{"compound": "Ga5Ta4Hf6Ge", "space_group": "Amm2, no. 38", "system": "widely separated impurity pair", "method": "HSE06", "remark": "doubtful: it includes the strain energy of another functional's geometry", "pair interaction energy E_int (negative values indicate attraction) [eV]": 0.019}
{"compound": "Zn2Si33C35", "space_group": "P1, no. 1", "system": "intermediate defect pair", "method": "optPBE-vdW", "remark": "doubtful: it includes the strain energy of another functional's geometry", "pair interaction energy E_int (negative values indicate attraction) [eV]": -0.202}
{"compound": "Al9Ga12Ge2P19", "space_group": "P1, no. 1", "system": "two dopants in close proximity", "method": "HSE06", "remark": "doubtful: it includes the strain energy of another functional's geometry", "pair interaction energy E_int (negative values indicate attraction) [eV]": -0.660}
{"compound": "Hg2Zn6SeS7", "space_group": "Pm", "system": "far pair", "method": "WC", "remark": "doubtful: it includes the strain energy of another functional's geometry", "pair interaction energy E_int (negative values indicate attraction) [eV]": -0.012}
{"compound": "AuZn4P7", "space_group": "P1, no. 1", "system": "widely separated impurity pair", "method": "r2SCAN+SOC", "remark": "doubtful: it includes the strain energy of another functional's geometry", "pair interaction energy E_int (negative values indicate attraction) [eV]": -0.087}
{"compound": "La26As13Te11Br2", "space_group": "P1, no. 1", "system": "two dopants in close proximity", "method": "LDA", "remark": "doubtful: it includes the strain energy of another functional's geometry", "pair interaction energy E_int (negative values indicate attraction) [eV]": 0.068}
{"compound": "ZnNb6BaO9", "space_group": "I2_12_12_1, no. 24", "system": "widely separated impurity pair", "method": "PET-OMAD-S (machine-learned potential)", "pair interaction energy E_int (negative values indicate attraction) [eV]": 0.085}
{"compound": "Rh11CdTa4", "space_group": "P4/mmm, no. 123", "system": "intermediate defect pair", "method": "r2SCAN+SOC", "remark": "doubtful: it includes the strain energy of another functional's geometry", "pair interaction energy E_int (negative values indicate attraction) [eV]": 0.025}